Q: What does HSE give for the hafnium zirconium titanium nitride Hf₂ZrTiN₄ (P6̄m2)?
A: The volume per atom is 11.1 A^3/atom.

Q: What does sX-LDA give for AgGa2AsTe2 (I-4m2)?
A: The calculated minimum direct band gap is 0.440 eV.

Task: estimate the LDA result for FeGa2Te4 (P-42m) (remark: not the ground state).
Answer: density of states N(E) averaged over approximately EF ± 0.2 eV 0.486 states/eV per atom, spin polarization around the Fermi energy -75.06 % and maximum atom-resolved spin moment 3.272 Bohr magnetons

Task: estimate the HSE result for Ba₄SbICl₄ (Cm) (+1.5% uniaxial strain along [010], other dimensions held).
Answer: calculated minimum direct band gap 2.388 eV

Task: estimate the r2SCAN+rVV10 result for LaNiSn2Ge (I4mm).
Answer: E_form -0.59 eV atom⁻¹

Task: estimate the HSE result for A15 W (-1.5% biaxial strain in the (001) plane).
Answer: density of states N(E) averaged over approximately EF ± 0.2 eV 0.260 states/eV per atom, E_strained − E_unstrained 17.05 meV per atom and half-trace of the in-plane stress tensor (compression negative) -11.73 GPa

Task: estimate the PET-OMat-S (machine-learned potential) result for Hg₃Se₂Te (P3m1).
Answer: minimum optical phonon frequency ω_min at the Γ point (imaginary modes negative) 18.71 cm-1

Q: What does r²SCAN give for the barium tin telluride Ba₃SnTe₄ (Pm3̄m)?
A: The volume per atom is 41.6 A^3/atom.